Computed values

compound; case; theory; remark; result
the gas-phase reaction SiCl3(OH) → SiCl3 + OH; -; r2SCAN-D4//PBE0-D3(BJ); not checked against measurements; bond dissociation enthalpy at 298 K 514.5 kJ/mol
α-cristobalite SiO2(101) with 4.9 F per nm²; etch step (*O)3SiF + HF(g) → (*O)2SiF2 + *OH (HF breaking the Si-O back bond), 1.63 nm² cell; r2SCAN+rVV10; -; "Si-F distance at the transition state (a bond that the reaction forms) 1.85 Å; O-H distance at the transition state (a bond that the reaction forms) 1.14 Å; F-H distance at the transition state (a bond that the reaction breaks) 1.22 Å; Si-O distance at the transition state (a bond that the reaction breaks) 1.78 Å; lower bound on the transition state's imaginary frequency 650 cm-1"
the gas-phase reaction AlBr3 + HF → AlFBr2 + HBr; -; transition-state theory on PBE0-D3(BJ); "not checked against measurements; the saddle lies below the separated products; the reactants first form a complex; the barrier from the reactants' complex may be much higher"; "log10 of the rate per molecule in s⁻¹ under 100 Pa of the co-reactant (300 °C) 6.4; log10 of the rate per molecule in s⁻¹ under 100 Pa of the co-reactant (400 °C) 6.0"
Ru(0001) (clean surface); "reaction Ru(cymene)(chd) → Ru(cymene)* + chd* (Ru(cymene)(chd) = (1,3-cyclohexadiene)(p-cymene)ruthenium) at a full inhibitor layer of aniline (bound by aniline → C6H6N* + ½ H2; 1.9 per nm²), lateral cell area: 1.57 nm²"; rev-vdW-DF2//r2SCAN+rVV10; "not checked against measurements; a spectator ligand has slipped on or left its metal; its electronic state is in doubt"; reaction energy (from the separated reactants to the adsorbed products) 0.36 eV
hydroxylated wurtzite ZnO(10-10), with 3.0 terminal OH, 3.0 bridging OH and 3.0 H2O per nm²; reaction O-H* + ZrCl4 → O-ZrCl3* + HCl (first ligand exchange), 1.34 nm² slab cell; RPBE//r2SCAN+rVV10; "not checked against measurements; other bonds change too"; "adsorption energy before reaction (negative if bound) -0.38 eV; reaction energy (from the separated reactants to the separated products) 0.27 eV; reaction energy (from the separated reactants to the adsorbed products, before desorption) 0.68 eV; desorption energy of the gaseous product -0.42 eV"
amorphous InGaZnO₄ generated with a cooling rate of 3 K/ps; "H atom (neighbours Zn at 1.60 Å (which has 3 O), In at 1.96 Å (4 O); nearest O at 2.30 and 2.53 Å) at an O vacancy holding one H (charge -1; as H on metal; the missing O was bonded to 2 In and 1 Zn; nearest metals In at 1.8 Å, In at 1.8 Å, Zn at 2.0 Å, Ga at 3.0 Å and Ga at 3.4 Å)"; HSE06 on r2SCAN geometries; "such values missed their lab check, which had only other elements; a learned potential made the glass; metals trap two of the electrons, and in HSE06 such forms are almost never as stable as charge +1"; "quadrupole coupling C_Q of ²H 0.067 MHz; field-gradient asymmetry η 0.32"
MoOCl₄* → MoOCl₃* + Cl* on Mo(110) precovered with 5.3 O/nm²; simulation cell of 1.12 nm² in the surface plane; harmonic transition-state theory on RPBE//rev-vdW-DF2; "it may split as it lands; the layer rearranges into a higher form than its reference, and a lower one may exist"; log10 of the backward rate constant in s⁻¹ (300 °C, per site at unit coverages) 6.5
Al substituting for Cu at the (101)[010] symmetric tilt grain boundary in θ-CuAl2; 4.34 solute atoms per nm²; LAK + Landauer transport; "the same calculation in r2SCAN missed its lab check on pure metals' clean boundaries; a lower structure of the clean boundary exists; the solute hardly binds there; the solute's site lies off the boundary plane; the solute changed the boundary's structure; may not be converged"; "specific resistance added to the clean boundary's 0.205 fΩ m²; specific resistance 0.882 fΩ m²; mean electron reflection probability 45.8 %; Landauer conductance per area 0.5188 ×10¹⁵ S/m²"
amorphous Al₂O₃ with 7.2 OH per 100 Å² of surface; reaction O-H* + SiMe(NMe2)3 → O-SiMe(NMe2)2* + HNMe2 (SiMe(NMe2)3 = tris(dimethylamino)(methyl)silane), cell footprint 1.11 nm², gas pressure set to 10 Pa; transition-state theory on r2SCAN+rVV10; "this method missed its lab check on sticking probabilities; a higher saddle may lie on the way; one patch of a glass that a learned potential made; the slab has a lower form"; "Arrhenius activation energy of the reaction from the adsorbed state (250 °C) 0.67 eV; log10 of the prefactor of the reaction from the adsorbed state in s⁻¹ (250 °C) 11.7; log10 of the rate constant of the reaction from the adsorbed state in s⁻¹ (250 °C) 5.3; log10 of the reaction probability per collision (250 °C) -7.1"
gaseous NH3⁺; doublet, cation of: ammonia; ωB97X-D3(BJ); -; zero-point energy 0.892 eV
β-Si₃N₄(0001) with surface group densities of 6.0 nm⁻² for OH and 6.0 nm⁻² for NH; etch step (*N)2(*NH)Si(OH) + HCl(g) → (*N)(*NH)SiCl(OH) + *NH (HCl breaking the Si-N back bond (to *N)), periodic slab with a lateral area of 1.50 nm²; r2SCAN+rVV10; the surface is metastable, as it has a lower form; "length of the new Si-Cl bond in the product 2.07 Å; length of the new N-H bond in the product 1.02 Å"
gas-phase dissociative electron attachment e⁻ + Ge(CH2Ph)Cl3 → GeCl3⁻ + CH2Ph; -; B2GP-PLYP-D3(BJ)//ωB97X-D3(BJ); "not checked against measurements; spin-contaminated"; thermochemical threshold energy at 0 K -0.75 eV
monoclinic zirconium(IV) oxide; substitutional Mg on the Zr site, 1E20 defects/cm3, charge -2 each, free-carrier scattering off, lattice constants a < b < c; r2SCAN + T-matrix and Boltzmann transport; "this method missed its lab check on dopants that give free carriers; the defect's scattering is probably a little low; the host's anharmonic force constants fit less well than usual"; "lattice thermal conductivity at 300 K (along a) 9.02 W/(m K); lattice thermal conductivity at 300 K (along b) 10.5 W/(m K); lattice thermal conductivity at 300 K (perpendicular to a and b) 8.16 W/(m K)"
the aqueous reaction H3PO4 + SiF(OH)2(OSiF3) → SiF3(OP(O)(OH)2) + SiF(OH)3; undissociated molecules at 1 mol/L in pure water, no explicit solvent; ωB97M-V/C-PCM//B3LYP-D4; checked against only a few measurements; Gibbs energy of reaction at 25 °C 21.9 kJ/mol
Ga₂O₃ with an amorphous structure; "O atom (bonded to 4 Ga; 2.70 Å from the defect) at interstitial H (charge -1; as a hydroxyl; nearest metals Ga at 2.3 Å, Ga at 2.5 Å, Ga at 2.6 Å, Ga at 2.9 Å and Ga at 3.2 Å)"; LAK on r2SCAN geometries; "such values missed their lab check; a learned potential made the glass; metals trap two of the electrons, and in HSE06 such forms are almost never as stable as charge +1; includes a lasting rearrangement of the glass"; quadrupole coupling C_Q of ¹⁷O -2.59 MHz
Si(100) 2×1 with both atoms of every dimer bearing one F; "etch step (*Ge)(*Si)(*SiF)SiF + HF(g) → (*Ge)(*Si)SiF2 + *SiHF (HF breaking the Si-Si dimer bond; Ge in place of one of the site's Si neighbours), lateral cell area of 1.18 nm²"; transition-state theory on RPBE//r2SCAN+rVV10; r2SCAN+rVV10 missed its lab check on barriers; "log10 of the rate of crossing the barrier in s⁻¹ (from the gas at 1 Torr, per free site, 25 °C) -21.8; log10 of the rate of crossing the barrier in s⁻¹ (from the gas at 1 Torr, per free site, 250 °C) -11.1; log10 of the rate of crossing the barrier in s⁻¹ (from the gas at 1 Torr, per free site, 600 °C) -5.3"